First-principles data

[HSE06 (on a learned potential's structures, which DFT didn't relax again where its forces were small, with any size correction from that potential's own relaxations, and in HSE06's lattice)] lanthanum orthoantimonate (C2/c): HSE06 migration barrier of interstitial Cu along the lowest-energy path = 0.353 eV
[r2SCAN meta-GGA] Sc17Ir6WO36 (P1): heat of formation = -2.91 eV atom⁻¹
[an independent-particle absorption spectrum (r²SCAN, shifted to HSE06's gap)] AgZn2BO4 (I-42m), gap: HSE06, wavelength: 589, thickness: 500: theoretical absorption onset offset E_onset − Eg = 1.01 eV, refractive index at a wavelength of 589 nm = 2.03, double refraction for 589 nm light = 0.040
[r2SCAN meta-GGA] Pd2CdAl (Fm-3m): modulus of rigidity (G) = 28 GPa, Young's modulus of elasticity = 79 GPa
[r2SCAN meta-GGA] Sc4AgIn3 (P4/mmm), neutral V_Sc, under scandium-rich conditions: formation energy = 1.51 eV
[the study of a defect (r²SCAN+rVV10, against HSE06's band edges, with one trapped carrier's self-interaction removed)] Mg2HgSe3 (Cc), Cu on Hg's site: ΔEf of the defect at midgap under optimal growth conditions for its formation = 0.34 eV
[r2SCAN meta-GGA] Fe4Ir3 (C2/m): average energy of a set of vacancies = 1.43 eV
[r2SCAN meta-GGA] RbZnP (P63/mmc): V/N = 26.1 Å3/atom
[r2SCAN meta-GGA] CsBSe3 (P21/c): DOS effective mass of electrons mde = 3.21 m_e, hole density-of-states effective mass = 2.28 m_e, smallest splitting between the lowest and next conduction bands near the conduction band minimum = 0.00 eV, effective electron mass mn* in the direction of lowest mass = 1.71 m_e, maximum directional electron effective mass = 3.78 m_e, energy of the lowest opposite-spin conduction state above the conduction band minimum = 0.00 eV
[r2SCAN meta-GGA] Os (P63/mmc), (10-11) surface: γ_surf = 3.74 J/m2
[r2SCAN meta-GGA] Li2SrSnSe4 (I-42m): net magnetization = 0.00 μ_B/atom
[HSE06 hybrid DFT] RbAgHfTe3 (P21/m): theoretical direct band gap = 0.77 eV, theoretical band gap with SOC = 0.58 eV
[r²SCAN+rVV10] ordered Mg0.25Cd0.75S(110) surface (P-43m): EA (semi-local DFT) = 4.40 eV, IE (semilocal DFT) = 6.50 eV
[the study of a defect (r²SCAN+rVV10, against HSE06's band edges, with one trapped carrier's self-interaction removed)] AgZnInSe3 (Cm), O_i: ΔEf of the defect at midgap under optimal growth conditions for its formation = 1.76 eV, interstitial formation energy at mid-gap (elemental reference) = -0.27 eV
[r2SCAN meta-GGA] SmHfF7 (P21) (remark: 4f levels left out): theoretical direct band gap = 7.60 eV
[HSE06 hybrid DFT] ordered PbIn1.875Ga0.125O5 (Cm): theoretical Eg = 1.60 eV